We ran r2SCAN meta-GGA on Ca2GaRhO5 [Cmc21] and found that its electron Frohlich coupling is 2.29, its electron polaron binding is 136 meV, its electron polaron mass is 1.7 m_e and its mean longitudinal polar phonon is 59 meV.
We ran r2SCAN+rVV10 on Cs2Hg3I8 [Cm] (remark: without LO-TO splitting) and found that its top optical phonon is 158 cm⁻¹.